DFT results

Ca1 Fe1 La2 O6 (space group R-3), -0.5% uniaxial strain parallel to [0001]; DFT-PBEsol; cell length a 5.773 Å; lattice parameter c 13.15 Å; crystallographic density D_x 6.163 g/cm³; mean nearest-neighbor separation 2.025 Å; d_min(Fe–first shell) 1.890 Å; distance from Fe to its farthest first-shell neighbor 1.890 Å
In1 Na1 O2 (space group R-3m), under 10 GPa; DFT-PBE; cell length a 3.205 Å; lattice parameter c 15.88 Å; crystallographic density D_x 5.986 g/cm³; mean nearest-neighbor separation 2.235 Å; d_min(Na–first shell) 2.364 Å; distance from Na to its farthest first-shell neighbor 2.364 Å [measured: In1 Na1 O2 (CsCl2I type, R-3m) at ambient pressure: a = 3.235, c = 16.35 Å]
nickeline (NiAs), under 5 GPa; AM05; D(E) averaged from about 0.2 eV below to about 0.2 eV above E_F 0.523 states/eV per atom; average electron speed at the Fermi level 5.661 10⁵ m/s
Ba3 O9 Sr1 Ta2 (space group P-3m1), (11-20) in-plane biaxial strain of +1.6%; HSEsol; computed bandgap 4.9 eV